Calculated properties

Sr5Au4Te3 in P-3m1 was studied in r2SCAN+rVV10, where its cell volume per atom equals 31.2 A^3/atom. Y2CuSi3 in P-6m2 was studied in r²SCAN, where its volumetric mass density equals 4.82 g/cm^3, its energy above the convex hull of competing phases equals 94 meV per atom, its energy of cohesion equals 5.06 eV atom⁻¹ and its DOS at the Fermi level equals 0.42 per eV per atom. Within PBEsol, at 300 K with vibrations, LaY3 in Pm-3m is found to have a PBEsol volume at 300 K including vibrational effects of 32.12 A^3/atom. RaSr₃ in No. 221 was studied in PBEsol, where its cell volume per atom equals 55.6 A^3/atom. Li₄Sr₃Ge₂Sb₂ in No. 71 was studied in PBEsol, where its ω_log equals 13.7 meV and its λ⟨ω²⟩ equals 74 meV². Within r²SCAN, K₂LaO(AsO₄) in No. 33 is found to have a formation energy of -2.33 eV atom⁻¹. Within r²SCAN, Na5Ca2Al(PO4)4 in Cc is found to have a volumetric mass density of 2.85 g/cm^3, an energy above the convex hull of competing phases of 2 meV per atom and an energy of cohesion of 5.32 eV atom⁻¹. ordered Rb₀.₅Na₀.₅F in No. 129 was studied in r2SCAN+rVV10, where its formation energy equals -2.90 eV atom⁻¹. Within r²SCAN, SmTl in No. 221 (remark: 4f levels left out) is found to have a calculated bandgap energy of 0.00 eV. 1T-GeI₂ was studied in r2SCAN+D4, where its volumetric mass density equals 4.99 g/cm^3 and its energy above the convex hull of competing phases equals -27 meV per atom. Within r²SCAN, PdGaAl in F-43m is found to have a photon-energy span of the hyperbolic band of 0.00 eV, a C* of 38, a CIELAB lightness of 90, an a* (redness/greenness) of -3, a color coordinate b* of 38 and a smallest principal value of ħω_p of 8.71 eV. β-SrCN2 in R-3m was studied in r²SCAN, where its highest zone-centre vibrational wavenumber excluding the longitudinal-optical (LO) shift equals 2040 cm-1, its ν of the strongest IR band within 1800–2500 cm⁻¹ equals 2040 cm-1, its strongest IR line intensity at 1800–2500 cm⁻¹ normalized to the sum over the entire spectrum equals 81 %, its IR intensity of the strongest mode between 1800 and 2500 cm⁻¹ equals 3340 km/mol per formula unit and its volume-normalised total infrared band strength in the range 1800–2500 cm⁻¹ equals 48.56 km/mol per Å³.